Relaxed structures from a DFT study of Mn on Ga's site next to O on N's site in GaN (P63mc)

They can include metastable forms, forms that only their symmetry keeps from distorting, and reference structures, such as a clean host or a free molecule. Many lattices were held, and may come from another functional. Learned potentials proposed many of the starting structures, and made any amorphous part.

A supercell with the defect (77 Ga, 1 Mn, 77 N and 1 O atoms, net moment 5 μB), relaxed in HSE06:
156
Lattice="11.1438 -2.7574 5.1846 -1.592 -8.2721 10.3692 6.3679 -5.5148 -10.3692" pbc="T T T"
N 7.962 -6.435 -8.413
Ga 6.373 -7.346 -7.779
N 9.548 -7.357 -5.824
N 12.722 -7.36 -5.827
N 6.365 -7.348 -5.828
N 4.765 -4.603 -5.802
Ga 6.372 -9.187 -5.19
Ga 4.774 -6.437 -5.175
Ga 7.958 -6.434 -5.18
Ga 11.127 -6.433 -5.185
N 6.376 -9.188 -3.244
N 9.554 -9.191 -3.231
N 12.734 -9.192 -3.232
N 15.915 -9.182 -3.244
N 4.776 -6.439 -3.225
N 7.962 -6.435 -3.227
N 11.145 -6.435 -3.232
N 3.183 -3.679 -3.226
N 6.368 -3.678 -3.231
Ga 4.778 -10.085 -2.588
Ga 7.958 -10.111 -2.592
Ga 11.141 -10.112 -2.591
Ga 14.324 -10.11 -2.591
Ga 6.371 -7.356 -2.587
Ga 9.551 -7.355 -2.591
Ga 12.733 -7.356 -2.59
Ga 15.929 -7.347 -2.568
Ga 4.778 -4.598 -2.594
Ga 7.96 -4.595 -2.596
N 6.458 -12.926 -0.678
N 4.77 -10.002 -0.678
N 7.961 -10.111 -0.639
N 11.147 -10.108 -0.638
N 14.329 -10.108 -0.643
N 9.556 -7.353 -0.637
N 12.737 -7.351 -0.64
N 3.169 -7.33 -0.637
N 6.381 -7.337 -0.636
N 4.78 -4.6 -0.639
N 7.964 -4.591 -0.638
N 11.146 -4.598 -0.64
N 3.196 -1.86 -0.637
Ga 7.966 -11.959 -0.006
Mn 4.806 -11.93 0.009
Ga 11.151 -11.946 0
Ga 14.33 -11.946 -0.005
Ga 3.197 -9.173 -0.001
Ga 6.363 -9.184 -0.005
Ga 9.549 -9.194 -0.001
Ga 12.736 -9.19 0
Ga 4.778 -6.437 -0.004
Ga 7.965 -6.431 -0.001
Ga 11.145 -6.436 -0.001
Ga 14.326 -6.434 0.009
Ga 3.19 -3.685 -0.001
Ga 6.368 -3.678 -0.005
Ga 9.555 -3.682 -0.011
Ga 1.614 -0.917 -0.001
N 14.321 -11.942 1.941
N 9.549 -14.706 1.952
N 7.961 -11.951 1.956
N 11.145 -11.948 1.956
N 3.184 -9.188 1.955
N 6.367 -9.192 1.956
N 9.55 -9.192 1.955
N 12.734 -9.189 1.952
N 1.588 -6.431 1.955
N 4.776 -6.436 1.952
N 7.96 -6.435 1.955
N 11.142 -6.434 1.954
N 3.184 -3.679 1.954
N 6.366 -3.678 1.953
N 9.55 -3.683 1.956
N 4.769 -11.953 2.061
Ga 6.364 -12.864 2.604
Ga 9.549 -12.866 2.59
Ga 12.739 -12.858 2.585
Ga 4.776 -10.116 2.605
Ga 7.955 -10.114 2.589
Ga 11.142 -10.108 2.59
Ga 14.325 -10.108 2.596
Ga 3.183 -7.352 2.59
Ga 6.366 -7.359 2.589
Ga 9.551 -7.356 2.591
Ga 12.735 -7.353 2.593
Ga 1.591 -4.592 2.589
Ga 4.773 -4.6 2.589
Ga 7.951 -4.603 2.586
Ga 11.153 -4.597 2.584
Ga 3.181 -1.84 2.59
Ga 6.356 -1.842 2.585
O 14.182 -15.707 4.483
N 9.556 -12.868 4.548
N 12.746 -12.876 4.542
N 1.595 -10.114 4.542
N 7.96 -10.11 4.548
N 11.143 -10.11 4.546
N 3.183 -7.353 4.544
N 6.365 -7.356 4.546
N 9.552 -7.351 4.547
N 12.73 -7.344 4.547
N 1.592 -4.593 4.54
N 4.773 -4.599 4.544
N 7.947 -4.603 4.543
N 11.139 -4.579 4.541
N 6.379 -12.872 4.566
N 4.775 -10.101 4.566
Ga 12.664 -14.682 5.198
Ga 4.777 -11.949 5.176
Ga 7.963 -11.947 5.19
Ga 11.144 -11.945 5.183
Ga 3.183 -9.189 5.189
Ga 6.368 -9.193 5.19
Ga 9.55 -9.193 5.184
Ga 12.729 -9.182 5.186
Ga 1.595 -6.431 5.179
Ga 4.773 -6.438 5.184
Ga 7.952 -6.448 5.185
Ga 11.143 -6.431 5.184
Ga 3.181 -3.679 5.184
Ga 6.355 -3.683 5.187
Ga 9.536 -3.748 5.198
N 12.74 -14.714 7.127
N 11.148 -11.951 7.137
N 7.964 -11.946 7.145
N 3.181 -9.19 7.143
N 6.371 -9.191 7.146
N 9.553 -9.191 7.14
N 1.599 -6.429 7.126
N 4.778 -6.434 7.137
N 7.961 -6.432 7.138
N 11.141 -6.428 7.136
Ga 9.554 -12.869 7.775
Ga 12.745 -12.865 7.775
Ga 1.592 -10.112 7.781
Ga 4.774 -10.112 7.774
Ga 7.962 -10.109 7.782
Ga 11.145 -10.11 7.777
Ga 0.023 -7.364 7.781
Ga 3.184 -7.351 7.78
Ga 6.367 -7.352 7.776
Ga 9.553 -7.352 7.777
N 4.778 -10.112 9.731
N 7.964 -10.108 9.742
N 11.144 -10.11 9.732
N 3.208 -7.352 9.732
N 6.374 -7.351 9.73
N 9.555 -7.353 9.732
Ga 11.148 -11.952 10.363
Ga 3.183 -9.19 10.363
Ga 6.363 -9.187 10.358
Ga 9.559 -9.187 10.375
N 11.145 -11.958 12.31
N 6.36 -9.189 12.326
N 9.549 -9.193 12.346
Ga 7.948 -10.116 12.876
